Simulation summary

compound, symmetry, functional, result
monoclinic K₂HgPt(CN)₆·2H₂O, #14, r2SCAN+rVV10, mean net atomic charge of K from Bader analysis 0.89 e; mean net atomic charge of Hg from Bader analysis 0.86 e; mean net atomic charge of Pt from Bader analysis 0.61 e; mean net atomic charge of C from Bader analysis 0.88 e; mean net atomic charge of O from Bader analysis -1.23 e; mean net atomic charge of N from Bader analysis -1.41 e
hexagonal TcRb₃F₈, #186, DFT-r2SCAN, mean net atomic charge of Rb from Bader analysis 0.92 e; mean net atomic charge of Tc from Bader analysis 2.69 e; mean net atomic charge of F from Bader analysis -0.68 e